Computed values

G0W0@r²SCAN + r²SCAN relaxation energies run on CN4Si2 in Aea2, copper at an interstitial site (remark: a lower state may be missing; less sure for a partly filled d or f shell; the carriers may be the host's own; a charge may not be stable; the host's gap may be too narrow; not converged with the cell's size; not checked against measurements) finished: trap level Et − Ev (−/2−) = 5.64 eV
DFT-HSE06 run on 4H-CSi, carbon vacancy defect neighboring boron on the carbon site, on the quasi-cubic site of C and the quasi-cubic site of C, net spin 1 μB at charge 0 and 0 μB at charge -1 finished: trap level Et − Ev (0/−) = 1.98 eV, trap depth Ec − Et (0/−) = 1.16 eV